DFT results

formula & symmetry & system & theory & remark & result \\
\hline
antiparallel bilayer of CdI2-type CaCl2 on InSe in AbbA BaC stacking & - & sites lettered from the bottom, anions in capitals, strained to a common lattice & rev-vdW-DF2 & not checked against measurements & dipole potential step (upper vacuum relative to lower vacuum) 47.2 mV; frequency of the shearing vibration between rigid layers 17.6 cm⁻¹; interlayer breathing frequency ωLB in the rigid-layer model 32.0 cm⁻¹ \\
gas-phase reaction HfCpCl3 + Si(OH)(NH2)3 → Hf(OSi(NH2)3)CpCl2 + HCl & - & second reactant: a molecular model of a silanol on nitride; surface modeled: silicon nitride & ωB97M-V//ωB97X-D3(BJ) & not checked against measurements; the saddle lies below the separated products; another of the model's groups binds in the highest saddle, which may lie too low & ΔH‡(298 K) relative to separated reactants on the singlet surface -34.3 kJ mol⁻¹ \\
polar orthorhombic hafnium(IV) oxide & Pca2₁ & hydrogen in an interstitial position neighboring a vacancy on the oxygen sublattice, in its lowest form at each charge & HSE & its two charges lie on unlike sites or axes; not checked against measurements & (3−/1−) level relative to the valence band maximum 5.52 eV; dε(-1/-3)/dP, referenced to the VBM 19 meV/GPa; d(EC − ET)/dp, -1/-3 level -10 meV/GPa \\
amorphous Ta2O5 with 4.7 OH per nm² & - & reaction O-H* + Ru(EtCp)(NC4H4) → O-Ru(NC4H4)* + EtCpH (Ru(EtCp)(NC4H4) = (ethylcyclopentadienyl)(pyrrolyl)ruthenium), 1.27 nm² cell, gas at 10 Pa & transition-state theory on HSE06-D3(BJ)//r2SCAN+rVV10 & r2SCAN+rVV10 missed its lab check on sticking probabilities; one patch of a glass that a learned potential made; the product can fall back, so it assumes a further step that takes 1 s; the slab has a lower form; with estimated vibrations & log10 of the net turnover frequency in s⁻¹ at 150 °C, neglecting competing reactions -21.0; log10 of the net turnover frequency in s⁻¹ at 250 °C, neglecting competing reactions -13.8; log10 of the net turnover frequency in s⁻¹ at 350 °C, neglecting competing reactions -8.9; log10 of the net turnover frequency in s⁻¹ at 450 °C, neglecting competing reactions -5.8 \\
Ru(0001) (clean surface) & - & (1,3-cyclohexadiene)(p-cymene)ruthenium adsorbed on a full inhibitor layer of (dimethylamino)trimethylsilane (bound by SiMe3(NMe2) → SiC5H14N* + ½ H2; 1.9 per nm²), less one molecule per cell,, 1.57 nm² cell & optB88-vdW//r2SCAN+rVV10 & not checked against measurements & non-dissociative adsorption energy (negative if bound) -1.74 eV \\
Σ21 (541)[-111] symmetric tilt grain boundary in bcc Ta & - & - & PBEsol + Landauer transport & the same calculation in r2SCAN missed its lab check & specific resistance (resistance × area) 0.544 fΩ m²; mean probability of electron backscattering at the interface 49.0 %; areal Landauer conductance 0.8999 ×10¹⁵ S/m² \\
perovskite SrHfO3 & - & (111) film at +2% biaxial strain, space group P21/c, pseudocubic axes a ≤ b ≤ c, single domain at 0 K and fixed strain & DFT-LDA & not checked against measurements & out-of-plane dielectric constant between fields of ±1 MV/cm 27.7; out-of-plane ΔP at 1 MV/cm 2.36 μC/cm2; ESD (1 MV/cm, field normal to film) 1.18 J/cm³ \\
HCOOH* → HCO* + OH* on Ir(111) precovered with 11.6 F atoms/nm² & - & 1.03 nm² cell & r2SCAN+rVV10//rev-vdW-DF2 & not checked against measurements & reaction energy for separately adsorbed reactants and products 0.28 eV \\
tetragonal (P42/nmc) ZrO2 with Ba on 6.25% of the cation sites and compensating vacancies on 3.12% of the O sites & - & clamped to the polar phase's (111) plane at 0% biaxial strain, in its own lowest orientation, one quasi-random Zr30Ba2O62 cell & GGA-PBEsol & not checked against measurements; the tetragonal cell is distorted, and is tetragonal only on average & direction-averaged optical permittivity 5.48 \\
Ga–O bond cleavage in Ga(OH)₂(H₂O)-OGa(OH)₂(H₂O) (Ga₂O₃ cluster model) by HO₂⁻ in aqueous solution with the anion's O–O bond left intact & - & 3 further explicit waters, etchant at 1 mol/L, a path on which the metal first binds the new group & ωB97M-V/C-PCM//B3LYP-D4 & this method missed its lab check; the metal has fewer neighbors than in many solids, so may react far more easily than its film; the metal may hold too few waters; ωB97M-V's barriers on metals are below measured ones; forms with a further bridge, which can be much lower, were left out & Gibbs free energy barrier at 25 °C (largest rise from the reactants or any preceding minimum) 41.4 kJ mol⁻¹; log10 of the Eyring rate constant per bond (s⁻¹) at 25 °C and 1 M etchant 5.5 \\
Ag substituting for Al at the Σ5 (310)[001] symmetric tilt grain boundary in CsCl-type NiAl & - & one solute atom per 0.78 nm² & RPBE & not checked against measurements & minimum segregation energy over all sites, relative to a substitutional site in bulk NiAl (negative if bound) -0.61 eV \\
amorphous InGaZnO4 of low density (4.75 g/cm³) & - & Zn atom (bonded to 4 O; 3.59 Å from the defect) at an O vacancy (charge 0; the missing O was bonded to 3 In and 1 Ga; nearest metals In at 1.6 Å, In at 2.2 Å, In at 2.5 Å, Ga at 2.6 Å and Zn at 3.4 Å) & LAK on r2SCAN geometries & such values missed their lab check; a learned potential made the glass & zinc-67 quadrupolar coupling C_Q 32.2 MHz \\
N dangling bond (backed by two Si) near the interface of SiO2 on Si3N4 (model 2) & - & 5.1 Å into the amorphous Si3N4 from interface 1 & HSE & one site in one model; the glass itself may hold the carrier; this method missed its lab check & (+1/0) charge transition level above the VBM of amorphous Si₃N₄ 0.29 eV; thermodynamic transition level (+1/0), energy below the conduction band minimum of amorphous Si₃N₄ 4.16 eV; (+1/0) charge transition level above the VBM of amorphous SiO₂ 3.05 eV; thermodynamic transition level (+1/0), energy below the conduction band minimum of amorphous SiO₂ 4.43 eV \\
gas-phase reaction Ni(C2H4)(CO)3 → Ni(CO)3 + C2H4 & - & - & r2SCAN-D4//PBE0-D3(BJ) & this method missed its lab check & BDE_298 87.3 kJ mol⁻¹ \\
a free-standing (110) film of 9 cation layers cut from rock salt (Fm-3m) ZnO & - & bare & LDA on r2SCAN+rVV10 geometries & not checked against measurements & surface energy γ (mean of both faces) 1.8 J/m²; energy difference ΔE relative to the bulk P63mc wurtzite polymorph 543.2 meV per cation; energy of the crystal that it was cut from relative to the bulk wurtzite (P63mc) phase 216.6 meV per cation; absolute electrostatic potential energy difference between the vacuum regions on either side of the slab 0.00 eV \\
abstraction MoO₂F₂(g) + SiH₃(g) → MoO₂F(g) + SiH₃F(g) & - & - & CCSD(T)//ωB97X-D3(BJ) & the same calculation in ωB97M-V missed its lab check on activation energies; a far lower saddle may exist; its basis overbinds saddles with such heavy atoms, so the barrier is probably too low & doublet TS enthalpy relative to isolated reactants (T = 298 K) -9.0 kJ mol⁻¹ \\
aq. reaction producing Si(OH)(OOH)(OSiH₃)₂ + SiH₃(OH) from H₂O₂ + Si(OH)(OSiH₃)₃ & - & undissociated molecules at 1 mol/L in pure water, no explicit solvent & ωB97M-V/SMD//B3LYP-D4 & checked against only a few measurements & reaction free energy at 25 °C 28.9 kJ mol⁻¹; change in electronic energy on reaction 30.2 kJ mol⁻¹ \\
elemental silicon-I & - & fluorine in an interstitial position neighboring a substitutional zinc dopant, charge +1, spin 1, about Cs symmetry, nucleus: F with 1 Si at 1.64 Å and 1 Zn at 2.09 Å, part of the defect, 3.1 Å from the atom with the most spin & PBEsol on HSE06 geometries & the ground state is unsure; not fully relaxed; sensitive to the k-mesh; in a test radical the isotropic part was over 25% off the all-electron value & ¹⁹F isotropic hyperfine interaction A_iso -2.25 MHz; ¹⁹F dipolar hyperfine coupling T (A∥ = A_iso + 2T) -1.44 MHz \\
OH/H-terminated GaN(101̄0) (one OH per surface Ga, one H per surface N) & - & etch step *Ga + *OH + HF(g) → *Ga-F + H2O(g) (HF turning OH into H2O), 0.99 nm² cell & HSE06-D3(BJ)//r2SCAN+rVV10 & not checked against measurements & ΔE‡ relative to the adsorbed reactants 0.27 eV; TS energy relative to isolated reactants -0.51 eV; backward barrier from the surface-bound products 0.11 eV; effective activation energy Ea,eff (largest rise from any state to any subsequent state, desorption included) 0.58 eV \\
dissociation of Al(CH₃CH(CH₂)CH₃)2(Me-amd)* into Al(CH₃CH(CH₂)CH₃)2* and Me-amd* on Al/Rh-terminated RhAl(110) & - & Me-amd: N,N'-dimethylacetamidinate & harmonic transition-state theory on rev-vdW-DF2 & this method missed its lab check on barriers & log₁₀ of the forward rate constant kf (s⁻¹) at 200 °C 11.2; log₁₀ of the forward rate constant kf (s⁻¹) at 300 °C 11.6; log₁₀ of the forward rate constant kf (s⁻¹) at 400 °C 11.8; base-10 logarithm of the per-site reverse rate constant in s⁻¹ at 300 °C and unit coverages 8.0; log10 of the fraction of gas-phase collisions with the surface that lead to reaction at 300 °C 0.0 \\
a free-standing (100) film of 6 cation layers cut from polar orthorhombic (Pca21) Hf0.5Zr0.5O2 & - & polar axis c, Hf and Zr in alternate planes, with 2 H2O taken up on each face per 26 Å² cell & r2SCAN+rVV10 & not checked against measurements & average bond length in cation layer 1 from the positive polar surface 2.135 Å; average bond length in cation layer 2 from the positive polar surface 2.137 Å; average bond length in cation layer 3 from the positive polar surface 2.139 Å; average bond length in cation layer 4 from the positive polar surface 2.140 Å; average bond length in cation layer 5 from the positive polar surface 2.141 Å; average bond length in cation layer 6 from the positive polar surface 2.143 Å \\
W(110) (clean surface) & - & inhibitor layer of pentanenitrile (bound by BuCN → C5H8N* + ½ H2), 1.48 nm² cell & optB88-vdW//r2SCAN+rVV10 & r2SCAN+rVV10 missed its lab check on layers' densities and losses & differential adsorption reaction energy per molecule, 0 → 0.7 molecules/nm² (negative = exothermic) -2.81 eV; differential adsorption reaction energy per molecule, 0.7 → 1.3 molecules/nm² (negative = exothermic) -3.04 eV; differential adsorption reaction energy per molecule, 1.3 → 2 molecules/nm² (negative = exothermic) -3.06 eV; differential adsorption reaction energy per molecule, 2 → 2.7 molecules/nm² (negative = exothermic) -2.23 eV; differential adsorption reaction energy per molecule, 2.7 → 3.4 molecules/nm² (negative = exothermic) -0.20 eV \\
P segregant at the N-terminated Ru(0001)/TiN(111) coincidence interface & - & one solute atom per 1.01 nm², matched at 16:13 surface cells, rotated by 13.9°, TiN strained by 0.3% and 0.3% & RPBE & the same calculation in r2SCAN missed its lab check; an idealized interface, with no sites tried inside the TiN & ΔW_sep per solute atom (Rice-Wang), solute on the Ru fracture surface, negative for embrittlement -1.62 eV \\
rhombohedral moly disulfide & - & germanium dopant on a sulfur site, on the 3a site with 3 Mo neighbours at a mean 2.40 Å & r2SCAN+rVV10 & - & Bader charge on Ge for defect charge state q = -1 0.05 e; Bader charge on Ge for defect charge state q = -2 0.00 e \\
an SnS-type monolayer of SnS & - & at +2% strain along the zigzag axis with the other axis held, in a form with no polar shift, on the polar form's lattice & r2SCAN+rVV10 & not checked against measurements & energy referenced to the polar state 127.96 meV per 4-atom cell \\
gaseous InH3(py) & - & name: trihydrido(pyridine)indium & binary-encounter-Bethe (BEB) theory on Hartree-Fock orbitals with an ωB97M-V threshold & not checked against measurements & electron-impact ionization rate constant (Maxwellian EEDF, Te = 2 eV) 5.6e-16 m³/s; electron-impact ionization rate constant (Maxwellian EEDF, Te = 3 eV) 4.1e-15 m³/s; electron-impact ionization rate constant (Maxwellian EEDF, Te = 5 eV) 2.4e-14 m³/s; electron-impact ionization rate constant (Maxwellian EEDF, Te = 10 eV) 1.2e-13 m³/s \\
gaseous Ga(O2CH)⁺ & - & doublet, cation of: (formato)gallium & ωB97X-D3(BJ) & - & central atom–ligand distance d(Ga–O) 1.964 Å; O–Ga–O angle 68 ° \\
gaseous Zr(NEtMe)4⁺ & - & doublet, cation of: tetrakis(ethylmethylamido)zirconium (TEMAZ) & ωB97X-D3(BJ) & - & zero-point vibrational energy (ZPVE) 12.078 eV \\
reaction PtCl(CO)* → PtCl* + CO* on Si-terminated PtSi(011) (axes b < a < c) & - & - & optB88-vdW//rev-vdW-DF2 & this method puts whole depositions too far uphill & reaction energy for separately adsorbed reactants and products 1.03 eV \\
C36 TiCr2 & P63/mmc & r2SCAN structure & r2SCAN + Boltzmann transport with a constant relaxation time & this method missed its lab check on Hall coefficients for a constant mean free path; the mean Hall coefficient's sign depends on the scattering that is assumed & ordinary Hall coefficient R0 at 295 K in a weak field parallel to a (negative for electron-like carriers) 0.783 ×10⁻¹⁰ m³/C; 295 K low-field ordinary Hall coefficient (B along c, electrons negative, holes positive) 4.84 ×10⁻¹⁰ m³/C; low-field ordinary Hall constant at 295 K, averaged over field directions (positive if hole-like) 2.13 ×10⁻¹⁰ m³/C \\
H₂O* + O* → 2 OH* on the N/Ti-terminated TiN(100) surface & - & - & harmonic transition-state theory on RPBE//rev-vdW-DF2 & - & base-10 logarithm of the per-site reverse rate constant in s⁻¹ at 300 °C and unit coverages 7.2 \\
α-cristobalite SiO₂(101) surface with 4.9 single silanol groups per nm² & - & band of the bend of OH bonded to Si (mixed with the rock of CH3 bonded to N; the higher in wavenumber of 2 such; one mode per cell) at the reacting site before the step O-Hf(C5H5)(NMe2)2* → O-HfH(C5H5)(NMe2)* + MeN=CH2 (earlier: HfCp(NMe2)3 binds at O-H and loses NMe2 as HNMe2), 1.6 nm² cell & r2SCAN+rVV10 & - & proportion of the band due to the named motion 48 % \\